Relaxed structures from a DFT study of Ru(EtCp)2 adsorbed on bare W(110)

They can include metastable forms and reference structures, such as a clean host or a free molecule. Learned potentials proposed many of the starting structures, and made any amorphous part.

A slab (C14H18RuW64), relaxed in r2SCAN+rVV10 with the first 32 atoms held:
97
Lattice="10.9511 0 0 -3.6504 10.3248 0 0 0 31" pbc="T T F"
W 0.913 1.291 5
W 3.65 1.291 5
W 6.388 1.291 5
W 9.126 1.291 5
W 0 3.872 5
W 2.738 3.872 5
W 5.476 3.872 5
W 8.213 3.872 5
W -0.913 6.453 5
W 1.825 6.453 5
W 4.563 6.453 5
W 7.301 6.453 5
W -1.825 9.034 5
W 0.913 9.034 5
W 3.65 9.034 5
W 6.388 9.034 5
W 0 0 7.235
W 2.738 0 7.235
W 5.476 0 7.235
W 8.213 0 7.235
W -0.913 2.581 7.235
W 1.825 2.581 7.235
W 4.563 2.581 7.235
W 7.301 2.581 7.235
W -1.825 5.162 7.235
W 0.913 5.162 7.235
W 3.65 5.162 7.235
W 6.388 5.162 7.235
W -2.738 7.744 7.235
W 0 7.744 7.235
W 2.738 7.744 7.235
W 5.476 7.744 7.235
W 0.906 1.281 9.491
W 3.631 1.305 9.498
W 6.382 1.294 9.469
W 9.129 1.284 9.486
W 0.012 3.861 9.499
W 2.724 3.882 9.459
W 5.467 3.88 9.481
W 8.216 3.868 9.468
W -0.898 6.436 9.484
W 7.312 6.443 9.47
W 1.842 6.471 9.469
W 4.568 6.465 9.455
W -1.833 9.039 9.479
W 0.899 9.043 9.469
W 3.639 9.047 9.477
W 6.373 9.018 9.457
W 5.432 0.011 11.643
W 7.299 2.57 11.622
W 6.413 5.156 11.63
W -2.736 7.739 11.613
W 5.472 7.738 11.586
W -0.027 7.786 11.627
W 2.717 7.777 11.625
W 4.545 10.316 11.627
W 2.723 0.029 11.71
W 4.6 2.571 11.65
W 10.038 2.555 11.666
W 9.125 5.133 11.659
W 3.673 5.176 11.706
W 7.273 10.298 11.684
W 1.84 2.592 11.775
W 0.911 5.235 11.751
C 3.383 3.552 13.462
Ru 0.928 1.244 13.704
C 2.384 5.651 13.694
C 3.679 4.966 13.798
H 4.126 2.824 13.854
C 1.919 3.297 13.923
C 1.255 4.68 13.856
H -1.717 5.077 14.012
H 2.281 6.655 14.108
H 8.46 0.798 14.202
H 6.926 8.872 14.208
H -1.179 3.446 14.495
H 4.445 5.258 14.504
C 7.371 9.725 14.7
C -1.163 4.5 14.779
H -1.413 9.16 14.796
C 0.248 5.04 14.936
H 1.997 2.969 14.962
H 0.195 6.132 15.003
C -2.198 9.856 15.05
C 8.811 0.676 15.24
C 10.294 0.505 15.255
H 4.636 8.9 15.331
H 8.55 1.61 15.746
H 9.204 4.624 15.696
C 1.59 0.725 15.796
H 3.346 9.987 15.838
C 0.293 1.328 15.907
H 0.657 4.693 15.899
C 4.425 9.823 15.876
H 2.515 1.112 16.197
H 0.064 2.255 16.415
H 4.722 9.683 16.918

A slab (C14H18RuW64), relaxed in r2SCAN+rVV10 with the first 32 atoms held:
97
Lattice="10.9511 0 0 -3.6504 10.3248 0 0 0 31" pbc="T T F"
W 0.913 1.291 5
W 3.65 1.291 5
W 6.388 1.291 5
W 9.126 1.291 5
W 0 3.872 5
W 2.738 3.872 5
W 5.476 3.872 5
W 8.213 3.872 5
W -0.913 6.453 5
W 1.825 6.453 5
W 4.563 6.453 5
W 7.301 6.453 5
W -1.825 9.034 5
W 0.913 9.034 5
W 3.65 9.034 5
W 6.388 9.034 5
W 0 0 7.235
W 2.738 0 7.235
W 5.476 0 7.235
W 8.213 0 7.235
W -0.913 2.581 7.235
W 1.825 2.581 7.235
W 4.563 2.581 7.235
W 7.301 2.581 7.235
W -1.825 5.162 7.235
W 0.913 5.162 7.235
W 3.65 5.162 7.235
W 6.388 5.162 7.235
W -2.738 7.744 7.235
W 0 7.744 7.235
W 2.738 7.744 7.235
W 5.476 7.744 7.235
W 0.927 1.302 9.479
W 3.653 1.303 9.459
W 6.397 1.283 9.466
W 9.14 1.278 9.477
W -0.011 3.878 9.471
W 2.726 3.88 9.475
W 5.463 3.855 9.455
W 8.206 3.877 9.48
W 4.564 6.447 9.486
W 7.292 6.444 9.492
W -0.933 6.465 9.493
W 1.818 6.455 9.468
W -1.835 9.041 9.461
W 0.905 9.043 9.481
W 3.657 9.027 9.469
W 6.402 9.021 9.499
W 5.505 0.001 11.626
W 1.814 2.615 11.642
W 4.565 2.581 11.585
W 7.301 2.571 11.616
W 10.009 2.61 11.625
W 0.874 5.184 11.634
W 3.636 5.162 11.62
W 0.047 7.738 11.648
W 2.745 7.738 11.638
W 4.569 10.289 11.634
W -0.014 0.047 11.739
W 2.761 0.011 11.705
W 6.364 5.133 11.685
W 9.113 5.187 11.707
W 5.464 7.727 11.689
W -2.729 7.751 11.764
C -1.128 8.714 13.446
Ru 7.24 6.447 13.709
H -0.359 7.997 13.818
C -0.885 10.124 13.839
C 1.474 0.451 13.915
H 1.715 2.647 13.851
C -2.578 8.401 13.903
C -3.233 9.769 13.864
H 5.896 3.795 14.189
H 10.177 2.122 14.277
H 3.611 0.111 14.44
H 6.806 9.919 14.432
C 1.365 1.823 14.528
C 6.273 4.672 14.693
H 4.478 6.01 14.775
H -2.471 8.023 14.921
C 5.511 5.831 15.038
C -0.005 2.204 15.058
H 8.391 4.115 15.16
C 7.581 4.822 15.249
H 2.107 1.878 15.335
H -0.002 3.235 15.415
H 5.389 8.602 15.693
C 6.329 6.699 15.808
H -0.304 1.547 15.879
C 7.608 6.057 15.938
H 8.467 6.461 16.454
C 5.855 7.968 16.454
H 7.722 9.09 16.569
H 5.046 7.702 17.146
C 6.918 8.742 17.221
H 6.478 9.619 17.697
H 7.363 8.128 18.008

A slab (C14H18RuW64), relaxed in rev-vdW-DF2 with the first 32 atoms held:
97
Lattice="10.9873 0 0 -3.6624 10.3589 0 0 0 31.1023" pbc="T T F"
W 0.916 1.295 5.016
W 3.662 1.295 5.016
W 6.409 1.295 5.016
W 9.156 1.295 5.016
W 0 3.885 5.016
W 2.747 3.885 5.016
W 5.494 3.885 5.016
W 8.24 3.885 5.016
W -0.916 6.474 5.016
W 1.831 6.474 5.016
W 4.578 6.474 5.016
W 7.325 6.474 5.016
W -1.831 9.064 5.016
W 0.916 9.064 5.016
W 3.662 9.064 5.016
W 6.409 9.064 5.016
W 0 0 7.259
W 2.747 0 7.259
W 5.494 0 7.259
W 8.24 0 7.259
W -0.916 2.59 7.259
W 1.831 2.59 7.259
W 4.578 2.59 7.259
W 7.325 2.59 7.259
W -1.831 5.179 7.259
W 0.916 5.179 7.259
W 3.662 5.179 7.259
W 6.409 5.179 7.259
W -2.747 7.77 7.259
W 0 7.77 7.259
W 2.747 7.77 7.259
W 5.494 7.77 7.259
W 0.91 1.285 9.519
W 3.642 1.309 9.526
W 6.403 1.299 9.498
W 9.159 1.289 9.514
W 0.012 3.873 9.527
W 2.733 3.895 9.484
W 5.484 3.893 9.509
W 8.244 3.88 9.497
W -0.899 6.456 9.513
W 1.847 6.491 9.494
W 4.583 6.486 9.484
W 7.336 6.464 9.499
W 6.393 9.046 9.484
W -1.838 9.068 9.507
W 0.902 9.073 9.498
W 3.65 9.076 9.505
W 5.491 7.763 11.624
W 8.239 7.764 11.645
W 2.736 0.026 11.743
W 5.452 0.014 11.678
W 4.616 2.58 11.681
W 7.326 2.579 11.658
W 10.071 2.565 11.702
W 9.157 5.149 11.687
W 3.677 5.194 11.733
W 6.436 5.176 11.662
W -0.026 7.808 11.663
W 2.728 7.808 11.655
W 7.297 10.332 11.713
W 4.562 10.35 11.662
W 1.845 2.601 11.804
W 0.913 5.247 11.785
C 3.399 3.557 13.504
Ru 0.943 1.236 13.742
C 2.396 5.658 13.749
C 3.692 4.975 13.841
H 4.146 2.824 13.902
C 1.264 4.69 13.903
C 1.929 3.302 13.959
H -1.717 5.077 14.069
H 2.292 6.672 14.157
H 6.992 8.867 14.237
H 8.5 0.668 14.25
H 4.482 5.278 14.529
H -1.177 3.444 14.574
C 7.434 9.729 14.733
C -1.157 4.509 14.849
H -1.369 9.179 14.816
H 2.005 2.967 15.006
C 0.259 5.05 14.992
H 0.207 6.151 15.061
C -2.165 9.873 15.077
C 10.358 0.469 15.3
C 8.869 0.617 15.297
H 4.717 8.864 15.523
C 1.627 0.709 15.834
H 8.595 1.584 15.752
H 9.248 4.646 15.776
C 0.32 1.3 15.956
H 0.681 4.703 15.96
C 4.497 9.824 16.016
H 3.407 9.969 15.985
H 2.556 1.104 16.238
H 0.083 2.225 16.478
H 4.811 9.751 17.068

A slab (C14H18RuW64), relaxed in vdW-DF2 with the first 32 atoms held:
97
Lattice="11.2424 0 0 -3.7475 10.5994 0 0 0 31.8246" pbc="T T F"
W 0.937 1.325 5.133
W 3.747 1.325 5.133
W 6.558 1.325 5.133
W 9.369 1.325 5.133
W 0 3.975 5.133
W 2.811 3.975 5.133
W 5.622 3.975 5.133
W 8.431 3.975 5.133
W -0.937 6.625 5.133
W 1.873 6.625 5.133
W 4.684 6.625 5.133
W 7.495 6.625 5.133
W -1.874 9.274 5.133
W 0.937 9.274 5.133
W 3.747 9.274 5.133
W 6.558 9.274 5.133
W 0 0 7.427
W 2.811 0 7.427
W 5.622 0 7.427
W 8.431 0 7.427
W -0.937 2.65 7.427
W 1.873 2.65 7.427
W 4.684 2.65 7.427
W 7.495 2.65 7.427
W -1.874 5.299 7.427
W 0.937 5.299 7.427
W 3.747 5.299 7.427
W 6.558 5.299 7.427
W -2.811 7.95 7.427
W 0 7.95 7.427
W 2.811 7.95 7.427
W 5.622 7.95 7.427
W 0.934 1.315 9.744
W 6.551 1.33 9.722
W 9.373 1.318 9.736
W 2.797 3.988 9.726
W 5.609 3.984 9.735
W 8.438 3.968 9.716
W -0.916 6.605 9.734
W 1.89 6.634 9.728
W 4.688 6.632 9.711
W 7.504 6.619 9.718
W -1.882 9.278 9.73
W 0.923 9.283 9.719
W 3.736 9.287 9.727
W 6.541 9.257 9.703
W 3.727 1.341 9.751
W 0.018 3.963 9.754
W 5.579 0.025 11.948
W 7.498 2.644 11.933
W 6.59 5.305 11.924
W 9.376 5.262 11.941
W 8.432 7.944 11.913
W -0.012 7.979 11.932
W 2.804 7.995 11.915
W 5.622 7.95 11.901
W 4.671 10.593 11.935
W 2.814 0.018 12.015
W 10.297 2.628 11.977
W 4.719 2.653 11.957
W 3.765 5.32 12.029
W 7.469 10.575 11.993
W 1.868 2.638 12.089
W 0.915 5.356 12.092
C 3.499 3.652 13.972
Ru 0.996 1.212 14.071
C 2.009 3.407 14.313
C 1.352 4.819 14.304
C 3.764 5.072 14.268
C 2.503 5.748 14.289
H 4.216 2.919 14.36
H -1.678 5.025 14.604
H 2.402 6.773 14.626
H 4.661 5.444 14.743
H 7.217 9.042 14.756
H 8.766 0.403 14.857
H -1.058 3.475 15.175
C 7.662 9.899 15.235
H 1.969 2.996 15.322
H -1.397 9.365 15.271
C -1.069 4.546 15.38
C 0.345 5.15 15.43
H 0.248 6.241 15.486
C -2.183 10.053 15.538
C 10.682 0.395 15.819
C 9.182 0.539 15.862
H 8.919 1.557 16.167
C 1.71 0.659 16.276
H -1.584 4.712 16.331
C 0.401 1.239 16.438
H 0.819 4.84 16.377
H 4.983 9.092 16.494
H 2.638 1.062 16.649
C 4.769 10.115 16.814
H 3.684 10.249 16.814
H 0.18 2.161 16.955
H 5.132 10.233 17.838
